Task: estimate the r2SCAN meta-GGA result for monoclinic Y$_{2}$Sc$_{3}$S$_{6}$ (C2/m, monoclinic).
Answer: absorption cross section per unit volume of a small sphere in water from 400 to 700 nm 15 μm²/μm³ and absorption cross section per unit volume of a small sphere in water from 700 to 1350 nm 28 μm²/μm³